Formula & Symmetry & System & Functional & Remark & Result \\
\hline
GaAs & F-43m & ordered alloy with Sb on 1 of 4 As sites, neutral Ga4As3Sb cell of symmetry P-43m, in shear on (111) along [11-2], other stresses relaxed & RPBE & - & τ_true at shear strain γ = 1.4% 0.40 GPa; τ_true at shear strain γ = 3.5% 0.99 GPa; τ_true at shear strain γ = 7% 1.86 GPa; τ_true at shear strain γ = 10.5% 2.62 GPa; τ_true at shear strain γ = 14% 3.24 GPa; τ_true at shear strain γ = 17.5% 3.74 GPa \\
TaN & P-6m2 & WC-type structure, under a constant hydrostatic pressure of 4 GPa, in shear on (0001) along [1-100], other stresses relaxed, stress and strain counted from the hydrostatic state & PBEsol & - & τ_true at shear strain γ = 15.5% 30.0 GPa; τ_true at shear strain γ = 17.5% 29.2 GPa; τ_true at shear strain γ = 21% 26.1 GPa \\
silicon (Si) & No. 227 & ordered Te-for-Si substitution (1 per 16 Si sites), cell formula Si15Te, SG F-43m, charge 0, shear plane (111), shear direction [11-2], other σij = 0 & PBEsol & the structure may change to another form before the highest stress & τ_true at shear strain γ = 6.1% 1.55 GPa; τ_true at shear strain γ = 6.6% 1.66 GPa; τ_true at shear strain γ = 7% 1.78 GPa; τ_true at shear strain γ = 10.5% 2.56 GPa; τ_true at shear strain γ = 12.2% 2.75 GPa \\
ruthenium aluminide (RuAl) & No. 221 & (110)[001] shear at a constant hydrostatic pressure of 8 GPa, other stress components relaxed, stress and strain relative to the hydrostatic state & PBEsol & past the first instability in r2SCAN & τ_true at shear strain γ = 21% 21.0 GPa; τ_true at shear strain γ = 24.5% 21.1 GPa; τ_true at shear strain γ = 28% 20.7 GPa \\
zirconium diboride (ZrB2) & No. 191 & structure type AlB2, shear plane (11-20), shear direction [0001], other σij = 0 & PBEsol & past the first instability in r2SCAN & τ_true at shear strain γ = 24.5% 49.3 GPa; τ_true at shear strain γ = 28% 51.0 GPa; τ_true at shear strain γ = 29.7% 51.2 GPa; τ_true at shear strain γ = 31.5% 51.0 GPa; τ_true at shear strain γ = 35% 49.3 GPa \\
Ge & Fd-3m & in shear on (111) along [1-10], other stresses relaxed & RPBE & - & τ_true at shear strain γ = 21% 5.56 GPa; τ_true at shear strain γ = 24.5% 5.65 GPa; τ_true at shear strain γ = 28% 5.53 GPa \\
ruthenium (Ru) & No. 194 & (0001)[1-100] shear at a constant hydrostatic pressure of 4 GPa, other stress components relaxed, stress and strain relative to the hydrostatic state & r2SCAN & - & τ_true at shear strain γ = 17.5% 10.5 GPa \\
gallium nitride (GaN) & No. 186 & wurtzite phase, under pure shear stress on the (11-20) plane in the [0001] direction & RPBE & past the first instability in r2SCAN & τ_true at shear strain γ = 35% 25.0 GPa; τ_true at shear strain γ = 38.5% 25.3 GPa; τ_true at shear strain γ = 40.2% 24.9 GPa; τ_true at shear strain γ = 42% 24.0 GPa \\
rhodium metal (Rh) & No. 225 & shear plane (110), shear direction [001], remaining stresses zero & PBEsol & past the first instability in r2SCAN & τ_true at shear strain γ = 30.6% 35.9 GPa; τ_true at shear strain γ = 31.5% 34.8 GPa \\
tantalum (Ta) & No. 229 & (112)[-1-11] shear at a constant hydrostatic pressure of 8 GPa, other stress components relaxed, stress and strain relative to the hydrostatic state & r2SCAN & - & τ_true at shear strain γ = 1.4% 0.90 GPa; τ_true at shear strain γ = 3.5% 2.26 GPa; τ_true at shear strain γ = 7% 4.33 GPa; τ_true at shear strain γ = 10.5% 5.90 GPa; τ_true at shear strain γ = 14% 6.53 GPa \\
tungsten (W) & No. 229 & shear plane (112), shear direction [-1-11], remaining stresses zero & RPBE & - & τ_true at shear strain γ = 1.4% 2.12 GPa; τ_true at shear strain γ = 3.5% 5.17 GPa; τ_true at shear strain γ = 7% 9.74 GPa; τ_true at shear strain γ = 10.5% 13.4 GPa; τ_true at shear strain γ = 14% 15.9 GPa; τ_true at shear strain γ = 17.5% 16.7 GPa \\
nickel monosilicide (NiSi) & No. 62 & MnP-type phase, lattice parameters b < a < c, shear deformation in the (100)[010] system with relaxation of the other stresses & RPBE & the structure may change to another form before the highest stress; not well converged with the k-mesh, so an early peak may not be real & τ_true at shear strain γ = 10.1% 10.2 GPa; τ_true at shear strain γ = 10.5% 10.5 GPa; τ_true at shear strain γ = 12.2% 11.3 GPa; τ_true at shear strain γ = 14% 11.6 GPa; τ_true at shear strain γ = 15.8% 11.9 GPa; τ_true at shear strain γ = 17.5% 11.9 GPa \\
AlN & P63mc & ordered alloy with Ga on 1 of 4 Al sites, wurtzite structure, neutral Al3GaN4 cell of symmetry P3m1, Ga fills whole (0001) planes, in shear on (10-10) along [-12-10], other stresses relaxed & r2SCAN & - & τ_true at shear strain γ = 1.4% 1.83 GPa; τ_true at shear strain γ = 3.5% 4.52 GPa; τ_true at shear strain γ = 7% 8.78 GPa; τ_true at shear strain γ = 10.5% 12.6 GPa; τ_true at shear strain γ = 14% 15.8 GPa; τ_true at shear strain γ = 17.5% 18.2 GPa \\
lithium niobate (LiNbO3) & No. 161 & structure type LiNbO3, shear plane (0001), shear direction [1-100], other σij = 0 & RPBE & - & τ_true at shear strain γ = 1.4% 0.37 GPa; τ_true at shear strain γ = 3.5% 0.95 GPa; τ_true at shear strain γ = 7% 1.88 GPa; τ_true at shear strain γ = 8.8% 2.19 GPa; τ_true at shear strain γ = 10.5% 2.30 GPa; τ_true at shear strain γ = 11.4% 2.27 GPa \\
hafnia (HfO2) & No. 14 & shear along [00-1] on (110) with the remaining stresses relaxed, baddeleyite cell with a < b < c and β = 100° & PBEsol & - & τ_true at shear strain γ = 12.2% 8.26 GPa; τ_true at shear strain γ = 12.7% 8.01 GPa; τ_true at shear strain γ = 13.1% 7.32 GPa \\
zinc oxide (ZnO) & No. 186 & wurtzite phase, under pure shear stress on the (11-22) plane in the [-1-123] direction & r2SCAN & - & τ_true at shear strain γ = 1.4% 0.67 GPa; τ_true at shear strain γ = 3.5% 1.62 GPa; τ_true at shear strain γ = 7% 3.22 GPa; τ_true at shear strain γ = 10.5% 4.65 GPa; τ_true at shear strain γ = 14% 5.87 GPa; τ_true at shear strain γ = 17.5% 6.87 GPa \\
carbon (C) & No. 227 & sheared along [11-2] on (111) with all other stress components relaxed to a constant 2 GPa hydrostatic tension, stress and strain in excess of their hydrostatic values & r2SCAN & - & τ_true at shear strain γ = 1.4% 7.22 GPa; τ_true at shear strain γ = 3.5% 17.7 GPa; τ_true at shear strain γ = 7% 34.0 GPa; τ_true at shear strain γ = 10.5% 48.9 GPa; τ_true at shear strain γ = 14% 62.1 GPa; τ_true at shear strain γ = 17.5% 73.4 GPa \\
lithium tantalate (LiTaO3) & No. 161 & structure type LiNbO3, shear plane (01-12), shear direction [0-111], other σij = 0 & PBEsol & - & τ_true at shear strain γ = 19.2% 13.1 GPa; τ_true at shear strain γ = 21% 8.92 GPa \\
InP & F-43m & in shear on (111) along [-1-12], other stresses relaxed & PBEsol & - & τ_true at shear strain γ = 21% 6.30 GPa; τ_true at shear strain γ = 24.5% 7.07 GPa; τ_true at shear strain γ = 28% 7.65 GPa \\
molybdenum disilicide (MoSi2) & No. 139 & C11b, [100](013) shear, all other σij = 0 & PBEsol & - & τ_true at shear strain γ = 21% 29.4 GPa; τ_true at shear strain γ = 22.8% 28.5 GPa; τ_true at shear strain γ = 24.5% 25.7 GPa \\
zirconium dioxide (ZrO2) & No. 137 & tetragonal structure, in shear on (010) along [100], other stresses relaxed & RPBE & past the first instability in r2SCAN & τ_true at shear strain γ = 10.5% 13.4 GPa; τ_true at shear strain γ = 12.2% 14.9 GPa; τ_true at shear strain γ = 13.1% 15.5 GPa; τ_true at shear strain γ = 14% 15.3 GPa; τ_true at shear strain γ = 17.5% 8.60 GPa \\
SiO2 & P3121 & α-quartz structure, in shear on (0001) along [-12-10], other stresses relaxed & PBEsol & the structure may change to another form before the highest stress; the indices depend on the axes' setting, which may be turned 180° about c from the usual one; past the first instability in r2SCAN & τ_true at shear strain γ = 18.4% 9.23 GPa; τ_true at shear strain γ = 18.8% 9.55 GPa; τ_true at shear strain γ = 19.2% 9.72 GPa; τ_true at shear strain γ = 20.1% 10.3 GPa; τ_true at shear strain γ = 21% 10.6 GPa; τ_true at shear strain γ = 23.8% 11.6 GPa \\
niobium nitride (NbN) & No. 225 & shear plane (111), shear direction [11-2], remaining stresses zero & RPBE & in r2SCAN the structure is unstable, or nearly so, even before it's strained & τ_true at shear strain γ = 1.4% 1.77 GPa; τ_true at shear strain γ = 3.5% 4.62 GPa; τ_true at shear strain γ = 7% 8.62 GPa; τ_true at shear strain γ = 8.8% 10.2 GPa; τ_true at shear strain γ = 9.6% 10.6 GPa; τ_true at shear strain γ = 10.5% 10.7 GPa \\
lanthana (La2O3) & No. 164 & A-type structure, in shear on (11-20) along [0001], other stresses relaxed & PBEsol & the indices depend on the axes' setting, which may be turned 180° about c from the usual one & τ_true at shear strain γ = 21% 5.78 GPa; τ_true at shear strain γ = 24.5% 5.82 GPa; τ_true at shear strain γ = 28% 5.89 GPa; τ_true at shear strain γ = 31.5% 5.97 GPa; τ_true at shear strain γ = 35% 5.99 GPa; τ_true at shear strain γ = 36.8% 5.97 GPa \\